Q: What does transition-state theory on optB88-vdW//r2SCAN+rVV10 (no better than guessing on published processes) give for the initial uptake of tetrakis(dimethylamido)hafnium after the inhibitor butylphosphonic acid (100 Pa; a full layer wherever it stays) on H-passivated Si(100)-2×1 surface (one H per dimer atom) relative to amorphous HfO2 with 6.7 OH groups per nm² (P_prec = 10 Pa) (remark: r2SCAN+rVV10 missed its lab check on sticking probabilities; first steps on ideal surfaces, not a film's selectivity; one patch of a glass that a learned potential made; this approach missed its lab check on selectivity; uptake on HfO2 is rough)?
A: The log10 of the uptake rate on H-terminated Si over that on HfO2 (150 °C) is -46.3, the log10 of the uptake rate on H-terminated Si over that on HfO2 (250 °C) is -37.0 and the log10 of the uptake rate on H-terminated Si over that on HfO2 (350 °C) is -30.7.